transition-state theory on HSE06-D3(BJ)//r2SCAN+rVV10 gives the reaction N-H* + MoCl5 → N-MoCl4* + HCl at a full inhibitor layer of methanesulfonic acid (bound by MeSO3H + NH2* → CH3SO3* + NH3; 3.4 per nm²) on a-Si3N4 surface bearing 4.3 NH2 groups and 4.3 NH groups per nm² (1.16 nm² periodic slab, gas held at 10 Pa) (remark: not checked against measurements; an unconfirmed saddle; its edge-sharing tetrahedra may be unusually reactive; one patch of a glass that a learned potential made; the slab has a lower form; with estimated vibrations) a log10 of the net rate per site in s⁻¹, ignoring competing reactions (250 °C) of -13.4, a log10 of the net rate per site in s⁻¹, ignoring competing reactions (400 °C) of -10.9 and a log10 of the net rate per site in s⁻¹, ignoring competing reactions (550 °C) of -9.3.
LAK on r2SCAN geometries predicts that an O atom (bonded to 2 Ga and 1 Zn; 3.85 Å from the defect) at interstitial H (charge +1; as a hydroxyl; nearest metals Ga at 2.4 Å, Ga at 2.5 Å, Zn at 2.9 Å, Zn at 3.1 Å and Ga at 3.2 Å) in amorphous InGaZnO4 with a low mass density of 5.24 g cm⁻³ (remark: such values missed their lab check; a learned potential made the glass) has a quadrupole coupling C_Q of ¹⁷O of 4.50 MHz.